Computed values

W3MoS4Se4 (P3m1, trigonal), -3% biaxial (0001) strain at constant perpendicular cell length / PBE+D3(BJ) / mean electron mass: 0.43 electron masses
Sb2STe2, nanosheet, biaxial in-plane strain ε = -1.2% / r²SCAN / mean electron mass: 0.18 electron masses
Mg2CdZnO4 (C2/m, monoclinic) / GGA-PBEsol / mean electron mass: 0.21 electron masses
MgCdZnO3 (Cm, monoclinic), pressure: 4 GPa / GGA-PBEsol / mean electron mass: 0.19 electron masses
Ba3ZrTi2O9 (P4mm, tetragonal), pressure: 15 GPa / GGA-PBEsol / mean electron mass: 0.59 electron masses
MgLi2SiS4 (Pmn2_1, orthorhombic) / r2SCAN+D4 / mean electron mass: 0.60 electron masses
Mo2S3Se (P3m1, trigonal), uniaxial strain ∥ [0001]: -1% / GLLB-SC (remark: doubtful) / mean electron mass: 0.58 electron masses
PbY2ZrO6 (I-42m, tetragonal) / GGA-PBEsol (remark: doubtful) / mean electron mass: 1.62 electron masses
Ga6Te2Se3S (Cm, monoclinic) / PBE+D3 / mean electron mass: 0.16 electron masses
cubic BaCl2 (Fm-3m, cubic), uniaxial strain ∥ [001]: +1% / GGA-PBEsol (remark: doubtful) / mean electron mass: 0.89 electron masses
KLaHf2O6 (Amm2, orthorhombic) / r²SCAN / mean electron mass: 0.55 electron masses
Zr3HfO8 (P4/mmm, tetragonal), pressure: 3 GPa / r2SCAN+SOC / mean electron mass: 0.90 electron masses